monoclinic HfO₂ in P2₁/c, monoclinic, nearest-neighbor N(O)–Nb(Hf) pair, charge -1, spin 1/2, on the O site with 4 Hf at a mean 2.20 Å, about C1 symmetry, nucleus: Nb with 6 O at 2.05 to 2.26 Å and 1 N at 2.12 Å, part of the defect and with the most spin by PBEsol on HSE06 geometries (remark: not checked against measurements) → nuclear quadrupole coupling constant for niobium-93 -109 MHz